Computed values

Rh3AuGe4 (space group Pm) by DFT-r2SCAN → unscreened Drude plasma energy 3.63 eV, smallest principal value of unscreened ħω_p 2.63 eV, position of the lowest plasmon resonance 18.96 eV, solar absorptance of an opaque sample 48 %, luminous transmittance T$_{lum}$ for a 10 nm thin film 20 %, hyperbolic window width 0.00 eV
Nb$_{6}$CP$_{2}$ (space group C2/m) by DFT-r2SCAN → unscreened Drude plasma energy 3.93 eV, smallest principal value of unscreened ħω_p 3.66 eV, position of the lowest plasmon resonance 20.85 eV, solar absorptance of an opaque sample 41 %, luminous transmittance T$_{lum}$ for a 10 nm thin film 19 %, hyperbolic window width 0.00 eV
MgNbCo$_{2}$ (space group P4/mmm) by DFT-r2SCAN → unscreened Drude plasma energy 3.34 eV, smallest principal value of unscreened ħω_p 1.94 eV, position of the lowest plasmon resonance 14.35 eV, solar absorptance of an opaque sample 47 %, luminous transmittance T$_{lum}$ for a 10 nm thin film 20 %, hyperbolic window width 0.00 eV
Sc$_{5}$Ru$_{4}$Cu (space group P4/mmm) by DFT-r2SCAN → unscreened Drude plasma energy 5.59 eV, smallest principal value of unscreened ħω_p 5.41 eV, position of the lowest plasmon resonance 11.35 eV, solar absorptance of an opaque sample 42 %, luminous transmittance T$_{lum}$ for a 10 nm thin film 30 %, hyperbolic window width 0.00 eV
Y$_{5}$CSe$_{4}$ (space group I4/mmm) by DFT-r2SCAN → unscreened Drude plasma energy 3.97 eV, smallest principal value of unscreened ħω_p 1.85 eV, position of the lowest plasmon resonance 16.89 eV, solar absorptance of an opaque sample 56 %, luminous transmittance T$_{lum}$ for a 10 nm thin film 58 %, hyperbolic window width 0.58 eV
ScAu2Zn2Ga (space group P-3m1) by DFT-r2SCAN → unscreened Drude plasma energy 5.40 eV, smallest principal value of unscreened ħω_p 5.29 eV, position of the lowest plasmon resonance 12.65 eV, localized surface plasmon resonance quality factor −ε$_{1}$/ε$_{2}$ at 633 nm 0.60, solar absorptance of an opaque sample 29 %, luminous transmittance T$_{lum}$ for a 10 nm thin film 23 %
Zn3Ga3Al2 (space group P-1) by DFT-r2SCAN → unscreened Drude plasma energy 9.41 eV, smallest principal value of unscreened ħω_p 8.48 eV, position of the lowest plasmon resonance 14.02 eV, localized surface plasmon resonance quality factor −ε$_{1}$/ε$_{2}$ at 633 nm 1.3, solar absorptance of an opaque sample 14 %, luminous transmittance T$_{lum}$ for a 10 nm thin film 8 %
TiTaN$_{2}$ (space group P4/mmm) by DFT-r2SCAN → unscreened Drude plasma energy 9.60 eV, smallest principal value of unscreened ħω_p 9.49 eV, position of the lowest plasmon resonance 3.65 eV, width of the transparency window above the plasmon 0.00 eV, localized surface plasmon resonance quality factor −ε$_{1}$/ε$_{2}$ at 633 nm 4.9, solar absorptance of an opaque sample 12 %
Zr$_{2}$AuGa (space group P4/mmm) by DFT-r2SCAN → unscreened Drude plasma energy 5.03 eV, smallest principal value of unscreened ħω_p 3.74 eV, position of the lowest plasmon resonance 14.80 eV, localized surface plasmon resonance quality factor −ε$_{1}$/ε$_{2}$ at 633 nm 0.29, solar absorptance of an opaque sample 40 %, luminous transmittance T$_{lum}$ for a 10 nm thin film 36 %
Y$_{2}$Au$_{3}$Zn$_{2}$ (space group Cmcm) by DFT-r2SCAN → unscreened Drude plasma energy 3.87 eV, smallest principal value of unscreened ħω_p 2.59 eV, position of the lowest plasmon resonance 12.41 eV, localized surface plasmon resonance quality factor −ε$_{1}$/ε$_{2}$ at 633 nm 0.91, solar absorptance of an opaque sample 32 %, luminous transmittance T$_{lum}$ for a 10 nm thin film 35 %
ordered CuSe$_{0.5}$S$_{0.5}$ (space group I$\bar{4}$2d) by DFT-r2SCAN → unscreened Drude plasma energy 5.07 eV, smallest principal value of unscreened ħω_p 4.89 eV, position of the lowest plasmon resonance 2.48 eV, width of the transparency window above the plasmon 0.06 eV, localized surface plasmon resonance quality factor −ε$_{1}$/ε$_{2}$ at 633 nm 4.5, solar absorptance of an opaque sample 25 %
SrPt$_{3}$Ag$_{2}$ (space group P6/mmm) by DFT-r2SCAN → unscreened Drude plasma energy 4.41 eV, smallest principal value of unscreened ħω_p 4.11 eV, localized surface plasmon resonance quality factor −ε$_{1}$/ε$_{2}$ at 633 nm 0.15, solar absorptance of an opaque sample 40 %, luminous transmittance T$_{lum}$ for a 10 nm thin film 22 %, hyperbolic window width 0.00 eV